Computed values

- V5Te4 (C2/m, No. 12): r2SCAN elastic constant (C46) 3.3 GPa
- Sn2BeMgP4 (I-4, No. 82): GW (G0W0 from r2SCAN) computed least direct gap 2.09 eV, quasiparticle weight at valence top 0.76, quasiparticle weight at conduction bottom 0.78, computed band gap with spin-orbit coupling 2.02 eV, computed least direct gap with spin-orbit coupling 2.07 eV
- Be2MnF6 (C2/c): r2SCAN+U energy above hull 18 meV/atom, density 2.91 g/cm³
- C10H14N2O4S (P-1): r2SCAN+rVV10 shear modulus 4.3 GPa, Young's modulus 11.2 GPa, Poisson ratio 0.32, density 1.45 g/cm³, hydrostatic bulk modulus 8.5 GPa, universal anisotropy index 11
- Co2ZrHf2Si3 (Cmcm, No. 63): r2SCAN mean Bader basin volume (Hf) 14.1 Å³, mean Bader basin volume (Zr) 14.6 Å³, mean Bader basin volume (Co) 13.9 Å³, mean Bader basin volume (Si) 17.0 Å³
- Cu2Pd9Fe (P4/mmm, No. 123): r2SCAN nearest neighbours (Fe–Pd) 2.71 Å, nearest neighbours (Pd–Cu) 2.71 Å, nearest neighbours (Pd–Pd) 2.71 Å
- Sr3LaMn2Ti2O12 (P1): r2SCAN+U elastic constant (C24) 11.0 GPa, elastic constant (C25) -8.5 GPa, elastic constant (C26) -4.7 GPa, elastic constant (C34) 14.7 GPa, elastic constant (C35) -1.7 GPa, elastic constant (C36) -1.3 GPa
- Ba2Pt3AuZn4 (P-4m2): r2SCAN unscreened plasma energy of free electrons 3.99 eV, least unscreened plasma energy over polarisations 2.85 eV, lowest plasmon 10.73 eV, plasmonic quality −ε1/ε2 at 633 nm 0.53, sunlight absorbed by an opaque piece 39 %, daylight through a 10 nm film 33 %
- Ge3Sb4O12 (I-43d, No. 220): r2SCAN + SOC valence spin splitting 0.00 meV, conduction spin splitting 0.00 meV
- SnRh2Sb (Pmn2_1, No. 31): r2SCAN resistivity times mean free path along worst axis 65.6 ×10⁻¹⁶ Ω m²
- C24H24N4O4Si (P-1, No. 2): r2SCAN+rVV10 distance to the next valence band 0.01 eV
- Ca3Ir2B (C2/c): r2SCAN nearest neighbours (Ir–B) 1.95 Å, nearest neighbours (Ca–B) 2.76 Å